## NaLi<sub>2</sub>Te<sub>3</sub> (space group P-62m, No. 189)
MACE-MPA-0 (machine-learned potential) results
formation energy from the elements: -0.7 eV per atom

## BaPI (space group Cc, No. 9)
GGA-PBEsol results
formation energy from the elements: -0.8 eV per atom